Simulation summary

[r2SCAN] ordered BeS0.2Te0.8 (space group R3m, rhombohedral), +2% biaxial strain parallel to (10-10): calculated band gap = 1.93 eV
[HISS] C40 NbSi2 (space group P6222, hexagonal): density of states within about 0.2 eV of the Fermi level = 0.276 states/eV per atom
[r2SCAN] TaNb3Ni4Ga4 (space group P-43m, cubic): mean electron mass = 0.42 electron masses
[PET-OMAD-S (machine-learned potential)] ZrRhAl5 (space group P4/mmm): lowest optical phonon at the zone centre (negative if imaginary) = 143.0 cm⁻¹
[PET-OMat-S (machine-learned potential)] ScPdP (space group P-62m): elastic constant C44 = 68.83 GPa, Poisson's ratio (Hill average) = 0.302, longitudinal speed of sound in a polycrystal = 5.785 km/s, transverse speed of sound in a polycrystal = 3.080 km/s, elastic Debye temperature = 406.0 K
[r2SCAN] VFe2Ni9 (space group Immm) (remark: doubtful): volume = 10.9 Å³ per atom
[PBEsol] ordered Cd0.8Mg0.2Te (space group I-4m2, tetragonal): energy of formation = -0.47 eV per atom
[LDA] K3Ag3P2 (space group R-3m): mean electron mass = 0.23 electron masses